Simulation summary

| Formula | Symmetry | System | Theory | Result |
|---|---|---|---|---|
| Ba1 Mn4 P4 Y1 | P4/mmm | at 1.5 GPa | PBEsol+DMFT | largest long-lived d-shell local moment in the paramagnetic state 1.155 Bohr magnetons; largest unscreened (instantaneous) d-shell local moment 2.199 Bohr magnetons; quasiparticle mass enhancement 1/Z 2.607 |
| Br1 Co1 O1 | Pmmn | - | PBEsol+DMFT | largest long-lived d-shell local moment in the paramagnetic state 0.689 Bohr magnetons; largest unscreened (instantaneous) d-shell local moment 1.370 Bohr magnetons |